Computed values

Calculations on BaPbAl4S8 (P422) with r²SCAN yield a CBM effective mass of 1.63 m0.